First-principles data

With DFT-r2SCAN, we obtain for a neutral Cu monovacancy (site 2 of 2) in AuCu$_{6}$Ga (P$\bar{6}$m2) (24-atom cell, chemical potentials of the pure elements) an energy of formation of 0.83 eV.